* Si(nPr)(OMe)3 adsorbed on bare α-MoO3(010), coverage 0.77 per nm², reacted: split into SiC3H9O3 (on Mo and O) and C3H7O (with O from the surface, unbound), 1 Si-C bond opened: RPBE-D3//r2SCAN+rVV10 (remark: not checked against measurements; other products may be lower) reactive adsorption energy from the gas (negative if exothermic) -0.63 eV
* ZrCl4 adsorbed on hydroxylated β-Ga2O3(010), with 5.8 terminal OH and 5.8 bridging OH per nm², coverage 0.73 per nm², reacted: split into ZrCl3 (on Ga and O) and Cl (on Ga), 1 Zr-Cl bond opened: rev-vdW-DF2//r2SCAN+rVV10 (remark: not checked against measurements; other products may be lower) reactive adsorption energy from the gas (negative if exothermic) -2.08 eV
* H2S on clean α-Al2O3(1-102), coverage 0.82 per nm², reacted: split into SH (on Al) and H (on O), 1 S-H bond opened: rev-vdW-DF2//r2SCAN+rVV10 (remark: not checked against measurements; other products may be lower) reactive adsorption energy from the gas (negative if exothermic) -1.28 eV
* GaMe3 adsorbed on Ge(100)-(2×1), with one OH and one H on each dimer, and every OH on the same side of the row, coverage 0.78 per nm², reacted: split into GaC2H7O (with OH from the surface, on O) and CH3 (on Ge), 1 Ga-C bond opened: RPBE-D3//r2SCAN+rVV10 (remark: not checked against measurements; other products may be lower) reactive adsorption energy from the gas (negative if exothermic) -1.32 eV
* atomic O adsorbed on hydroxylated rutile SnO2(110), with 4.7 terminal OH and 4.7 bridging OH per nm², coverage 0.78 per nm², reacted: O2H (with OH from the surface, on Sn): RPBE-D3//r2SCAN+rVV10 (remark: not checked against measurements; depends on the slab's thickness; other products may be lower) reactive adsorption energy from the gas (negative if exothermic) -1.93 eV
* AlMe2Cl adsorbed on GaN(0001), with three Cl for every four top Ga atoms, coverage 0.95 per nm², reacted: split into AlCH3Cl2 (with Cl from the surface, unbound) and CH3 (on Ga), 1 Al-C bond opened: RPBE-D3//r2SCAN+rVV10 (remark: not checked against measurements; the slab has an unscreened polarization field; counts from the monomer, though the vapour can be largely dimers; other products may be lower) reactive adsorption energy from the gas (negative if exothermic) -0.84 eV
* CF adsorbed on bare Si(100), with buckled dimers (p(2×2)), coverage 0.85 per nm², reacted: split into C (on Si) and F (on Si), 1 C-F bond opened: HSE06-D3//r2SCAN+rVV10 (remark: the same calculation in r2SCAN+rVV10 missed its lab check; other products may be lower) reactive adsorption energy from the gas (negative if exothermic) -5.61 eV
* InMe3 adsorbed on bare NiSi(010), in the setting Pnma, whose b is the shortest axis, coverage 0.89 per nm², reacted: split into InCH3 (on Ni and Si) and 2 × CH3 (on Si), 2 In-C bonds opened: vdW-DF2 (remark: not checked against measurements; the thin slab distorts; the surface is metastable, as it has a lower form; other products may be lower) reactive adsorption energy from the gas (negative if exothermic) -3.14 eV
* Br2 on 2×1-reconstructed Si0.5Ge0.5(100) with both atoms of each dimer capped by one H, coverage 0.82 per nm², reacted: split into Br (on Ge) and Br (on Si), 1 Br-Br bond opened: r2SCAN+rVV10 (remark: not checked against measurements; one random arrangement of the alloy; other products may be lower) reactive adsorption energy from the gas (negative if exothermic) -2.73 eV
* ClF3 adsorbed on α-cristobalite SiO2(101) with 4.9 Si-CH3 per nm², coverage 0.61 per nm², reacted: split into FCl (unbound), CH3F (with CH3 from the surface, unbound) and F (on Si), 2 Cl-F bonds opened: rev-vdW-DF2//r2SCAN+rVV10 (remark: not checked against measurements; other products may be lower) reactive adsorption energy from the gas (negative if exothermic) -4.54 eV
* AsH3 adsorbed on the clean RuAl(110) surface, coverage 1.00 per nm², reacted: split into AsH (on Al and Ru) and 2 × H (on Ru), 2 As-H bonds opened: rev-vdW-DF2 (remark: the same calculation in r2SCAN+rVV10 missed its lab check; other products may be lower) reactive adsorption energy from the gas (negative if exothermic) -3.27 eV
* Si(nPr)Cl3 adsorbed on bare monoclinic WO3(001), coverage 0.92 per nm², reacted: split into SiC3H7Cl2 (on O and W) and Cl (on W), 1 Si-Cl bond opened: rev-vdW-DF2//r2SCAN+rVV10 (remark: not checked against measurements; other products may be lower) reactive adsorption energy from the gas (negative if exothermic) -1.00 eV
* hexafluorobutadiene adsorbed on bare monoclinic HfO2(-111), coverage 0.76 per nm², reacted: split into C4F5 (on Hf and O) and F (on Hf), 1 C-F bond opened: r2SCAN+rVV10 (remark: not checked against measurements; other products may be lower) reactive adsorption energy from the gas (negative if exothermic) -2.99 eV
* SiMeCl3 adsorbed on bare Mo(110), coverage 0.89 per nm², reacted: split into SiCH3 (on Mo) and 3 × Cl (on Mo), 3 Si-Cl bonds opened: r2SCAN+rVV10 (remark: this method missed its lab check; other products may be lower) reactive adsorption energy from the gas (negative if exothermic) -5.76 eV
* N2O adsorbed on bare TiN(100), coverage 0.86 per nm², reacted: split into N2 (on Ti) and O (on Ti), 1 N-O bond opened: rev-vdW-DF2 (remark: the same calculation in r2SCAN+rVV10 missed its lab check; other products may be lower) reactive adsorption energy from the gas (negative if exothermic) -3.81 eV
* GaMe3 adsorbed on fluorinated bixbyite In2O3(111), with 10.1 F per nm², coverage 0.56 per nm², reacted: split into GaC2H6 (on F) and CH3 (on In), 1 Ga-C bond opened: HSE06-D3//r2SCAN+rVV10 (remark: not checked against measurements; one of several forms of this termination; other products may be lower) reactive adsorption energy from the gas (negative if exothermic) -2.57 eV